- OsGe (P213), +0.8% biaxial strain in the (111) plane: PET-OMAD-S+D3(BJ) (machine-learned potential) frequency of the lowest Γ-point optical mode (negative values denote imaginary frequencies) 95.06 cm⁻¹
- MoS2, free-standing 2D crystal, +0.8% uniaxial strain in its plane, at right angles to a shortest lattice vector: DFT-LDA frequency of the lowest Γ-point optical mode (negative values denote imaginary frequencies) 287.0 cm⁻¹
- LaSc (P4/mmm), -1% biaxial strain in the (001) plane: DFT (PBEsol) frequency of the lowest Γ-point optical mode (negative values denote imaginary frequencies) 156.4 cm⁻¹
- TaLuO4 (Pc): MACE-MPA-0 (machine-learned potential) frequency of the lowest Γ-point optical mode (negative values denote imaginary frequencies) 94.25 cm⁻¹
- InGaO3 (P63/mmc), on the lattice of ScInO3: DFT (PBE) frequency of the lowest Γ-point optical mode (negative values denote imaginary frequencies) 73.28 cm⁻¹
- PtHfS4 (P2/m), +2.4% biaxial strain in the (100) plane, other dimensions held: PBE+D3(BJ) frequency of the lowest Γ-point optical mode (negative values denote imaginary frequencies) -75.25 cm⁻¹
- HgLi2I4 (I-4): revPBE+D3(BJ) frequency of the lowest Γ-point optical mode (negative values denote imaginary frequencies) 33.34 cm⁻¹
- hcp Rh, at 4.5 GPa: GFN1-xTB (tight binding) frequency of the lowest Γ-point optical mode (negative values denote imaginary frequencies) 97.70 cm⁻¹
- PbInPtLi (F-43m): PET-OMat-S (machine-learned potential) frequency of the lowest Γ-point optical mode (negative values denote imaginary frequencies) 68.74 cm⁻¹
- HgCd2S2Se (P3m1): Stillinger-Weber (force field) frequency of the lowest Γ-point optical mode (negative values denote imaginary frequencies) 33.82 cm⁻¹
- TiMgO3 (R3m): MACE-MPA-0 (machine-learned potential) frequency of the lowest Γ-point optical mode (negative values denote imaginary frequencies) -80.07 cm⁻¹
- BiTlS2 (R-3m): DFT (PBEsol) frequency of the lowest Γ-point optical mode (negative values denote imaginary frequencies) 42.87 cm⁻¹
- HfO2 (P42/nmc), +0.8% uniaxial strain along [100]: DFT (PBEsol) frequency of the lowest Γ-point optical mode (negative values denote imaginary frequencies) 44.00 cm⁻¹, ε∞ (isotropic average) 5.181, long-wavelength index of refraction (isotropic average) 2.276; vs lab value: unstrained HfO2 (phase not stated): electronic permittivity 4 (from refractive index squared), refractive index 1.95 (infrared)
- GaInBN3 (P3m1): PET-OMAD-S (machine-learned potential) frequency of the lowest Γ-point optical mode (negative values denote imaginary frequencies) 78.95 cm⁻¹
- AlScLa2O6 (P4/mmm), at 7.5 GPa: DFT (PBEsol) (remark: doubtful: two programs disagree under PBEsol) frequency of the lowest Γ-point optical mode (negative values denote imaginary frequencies) -139.5 cm⁻¹
- R8 Ge (R-3): GFN1-xTB (tight binding) frequency of the lowest Γ-point optical mode (negative values denote imaginary frequencies) 63.22 cm⁻¹
- cubic TiBaO3: DFT (PBEsol) frequency of the lowest Γ-point optical mode (negative values denote imaginary frequencies) -197.5 cm⁻¹, ε∞ (isotropic average) 6.796; vs lab value: TiBaO3 (P4mm): electronic permittivity 5.76 (approximate, square of visible refractive index 2.4)
- In2HfSiO7 (Cm): SevenNet-l3i5 (machine-learned potential) frequency of the lowest Γ-point optical mode (negative values denote imaginary frequencies) 68.62 cm⁻¹
- Cd2Rh (P4/mmm), +1.6% biaxial strain in the (001) plane: MACE-MPA-0 (machine-learned potential) frequency of the lowest Γ-point optical mode (negative values denote imaginary frequencies) 80.51 cm⁻¹
- AuBr (P42/ncm), -4.5% uniaxial strain along [100], other dimensions held: vdW-DF-cx frequency of the lowest Γ-point optical mode (negative values denote imaginary frequencies) 20.71 cm⁻¹
- ordered Hf0.5Zr0.5S0.5Se1.5 (P3m1), +1.5% biaxial strain in the (0001) plane: optB88-vdW frequency of the lowest Γ-point optical mode (negative values denote imaginary frequencies) 20.29 cm⁻¹
- AlCoMnV (F-43m), on the lattice of NbMnCoAl: DFT (PBE) frequency of the lowest Γ-point optical mode (negative values denote imaginary frequencies) 168.7 cm⁻¹
- MgBaGe (F-43m): SevenNet-l3i5 (machine-learned potential) frequency of the lowest Γ-point optical mode (negative values denote imaginary frequencies) 145.9 cm⁻¹
- TaSi3Ge4 (P-43m): DFT (PBEsol) frequency of the lowest Γ-point optical mode (negative values denote imaginary frequencies) 54.14 cm⁻¹